DFT results

| formula | symmetry | system | theory | electron-phonon coupling constant |
|---|---|---|---|---|
| B4 Hf1 V1 | No. 191 | - | linear response in r2SCAN | 0.34 |
| PdSb2 | Pa-3 | - | linear response in r2SCAN | 0.29 |
| C3 N4 Ti8 | No. 166 | spin-orbit: if heavy | linear response in r2SCAN | 0.29 |
| Pt2SnBi | P-6m2 | - | linear response in r2SCAN | 0.45 |